Compound & Symmetry & Case & Theory & Remark & Result \\
\hline
bare Mo(110) & - & O atom (in ClMoO; bonded to Mo, and to 3 Mo of the surface) of reacted MoOCl4 (split into ClMoO (on Mo) and 3 × Cl (on Mo)), coverage 0.89 per nm² & r²SCAN ΔSCF on r²SCAN+rVV10 geometries & its lab check passed, but had no case like this; other products may be lower & core-level O 1s binding energy (from the Fermi level, calibrated to one measured line) 530.78 eV \\
AlN(10-10) surface with one NH2 on every surface Al atom and one H on every surface N atom & - & etch step *Al + *NH2 + HF(g) + H2O(g) → *Al-F + H2O(g) + NH3(g) (HF turning NH2 into NH3, with H2O as the proton's relay), computational cell spanning 0.93 nm² in the surface plane & HSE06-D3(BJ)//r²SCAN+rVV10 & not checked against measurements & co-adsorption energy of both molecules before reaction (negative if bound) -1.40 eV; reaction energy (from the separated reactants to the separated products) -1.31 eV; reaction energy (from the separated reactants to the adsorbed products, before desorption) -1.40 eV; desorption energy of both gaseous products 0.09 eV \\
a-SiO2 (4.1 OH/nm²) & - & bis(cyclopentadienyl)cobalt adsorbed on a full inhibitor layer of acetic acid (bound by AcOH + OH* → C2H3O2* + H2O; 3.4 per nm²), less one molecule per cell,, 10 Pa gas pressure, 1.45 nm² cell & transition-state theory on HSE06-D3(BJ)//r²SCAN+rVV10 & not checked against measurements; one patch of a glass that a learned potential made; the slab has a lower form; with estimated vibrations & log10 of the equilibrium fractional coverage by the intact molecule, ignoring reactions (250 °C) -6.5 \\
Ge-doped t-Hf0.5Zr0.5O2 (P42/nmc, 6.25% Ge on cation sites) & - & εxx = εyy = 0% referred to the polar phase's (001) plane, this phase's own lowest-energy orientation, one SQS realization, Hf15Zr15Ge2O64 & r²SCAN+rVV10 & not checked against measurements; the tetragonal cell is distorted, and is tetragonal only on average & mean optical permittivity 4.81 \\
(111)[1-10] symmetric tilt grain boundary in C11b WSi2 & - & - & r²SCAN + Landauer transport & this method missed its lab check on pure metals' clean boundaries; sensitive to the cell, as the crystal has few channels & specific resistance 8.49 fΩ m²; mean electron reflection probability 54.2 %; Landauer conductance per area 0.06386 ×10¹⁵ S/m² \\
AlO* → Al* + O* on Al-terminated RuAl(100) & - & - & rev-vdW-DF2 & - & Al-O distance in the transition state (breaking bond) 3.44 Å; magnitude of the transition state's imaginary frequency (rigid slab) 87 cm-1; net Bader charge on the adsorbate in the transition state -1.63 e; zero-point correction to the forward barrier -0.01 eV \\
α-Al2O3 & - & Br dopant on an O site (Br_O), charge state +1, free-carrier scattering neglected, directionally averaged & PBEsol (partly with r²SCAN force constants) + T-matrix and Boltzmann transport & the same calculation in r2SCAN missed its lab check on dopants that give free carriers; the defect's scattering is probably a little low & threshold defect concentration (lowering the lattice thermal conductivity at 300 K by 10%) 2.5e+19 cm⁻³; threshold defect concentration (lowering the lattice thermal conductivity at 300 K by 50%) 4.1e+20 cm⁻³ \\
gaseous SiH2(NMe3) & - & name: dihydrido(trimethylamine)silicon & ωB97M-V without VV10//ωB97X-D3(BJ) & - & dipole moment 5.19 D \\
a-In–Ga–Zn–O with cation ratio In:Ga:Zn = 1:1:2 & - & Zn atom (bonded to 4 O at 1.95 to 2.03 Å), non-defective cell, melt-quench realization 5 & r²SCAN with semicore states & such values missed their lab check; a learned potential made the glass; the sign means little, as η is near 1 & quadrupole coupling C_Q of ⁶⁷Zn 8.4 MHz \\
Pt3Sb & I4/mmm, no. 139 & at the r2SCAN equilibrium geometry & DFT-PBEsol & - & ballistic conductance per area (across the (001) plane) 0.0597 ×10¹⁵ S/m²; ballistic conductance per area (across the (100) plane) 0.166 ×10¹⁵ S/m²; ballistic conductance per area (across the (110) plane) 0.167 ×10¹⁵ S/m²; ballistic conductance per area (across the (101) plane) 0.163 ×10¹⁵ S/m²; ballistic conductance per area (across the (111) plane) 0.166 ×10¹⁵ S/m² \\
clean C54-TiSi2(001) & - & surface Ti atom (bonded to 4 Si, and to O of the adsorbate; 0.2 Å above the adsorbate-free surface's top heavy atom) beside reacted O3 (split into 3 × O (on Si and Ti)), surface coverage 0.64 nm⁻² & PBEsol ΔSCF on r²SCAN+rVV10 geometries & its lab check passed, but had no case like this; the thin slab distorts; the surface is metastable, as it has a lower form; its calibration, in a metal, may not carry over; other products may be lower & core-level Ti 2p3/2 binding energy (from the Fermi level, calibrated to one measured line) 454.42 eV \\
gas-phase reaction Si(SiMe3)(OMe)3 → Si(OMe)3 + SiMe3 & - & - & r²SCAN-D4//PBE0-D3(BJ) & - & bond dissociation enthalpy at 298 K 311.9 kJ/mol \\
the gas-phase dissociative electron attachment e⁻ + PH2(OtBu) → PH2 + OtBu⁻ & - & - & B2GP-PLYP-D3(BJ)//ωB97X-D3(BJ) & not checked against measurements & thermochemical threshold energy at 0 K 1.52 eV \\
neutral Ga atom interacting with a neutral Rb atom in vacuum & - & screened-to-unscreened ratio of the internuclear potential, for the lowest state found & scalar-relativistic r²SCAN & not checked against measurements & screening function (0.6 Å apart) 0.0379; screening function (0.7 Å apart) 0.0245; screening function (0.8 Å apart) 0.0163; screening function (0.9 Å apart) 0.0113; screening function (1 Å apart) 0.00814; screening function (1.1 Å apart) 0.00597 \\
pseudomorphic Au overlayer on Ti(0001) & - & - & DFT-PBEsol & the same calculation in r2SCAN+rVV10 missed its lab check on wetting; the slab's magnetism may be an artefact & energy per atom to add monolayer 1 from the unstrained bulk metal (negative if it wets) -0.89 eV; energy per atom to add monolayer 2 from the unstrained bulk metal -0.08 eV; energy per atom to add monolayer 3 from the unstrained bulk metal 0.09 eV; change in surface energy from the first monolayer, against the bulk metal -1.95 J/m²; binding energy per atom of the first monolayer against free atoms (positive if bound) 4.62 eV; energy per atom to bury the first monolayer under the substrate's top layer 0.62 eV \\
SiH3Cl adsorbed on Ir(111), with a quarter layer of O in fcc hollows (2×2) & - & coverage 0.98 per nm², intact & r²SCAN+rVV10 & at best metastable, as a reacted form is lower in r2SCAN+rVV10 & deformation energy of the surface 0.05 eV; deformation energy of the adsorbate 0.05 eV; interaction energy of the deformed adsorbate and surface -0.83 eV; nonlocal dispersion term of the adsorption energy -0.37 eV; zero-point energy change on adsorption 0.02 eV; highest harmonic wavenumber of the adsorbate 2298 cm-1 \\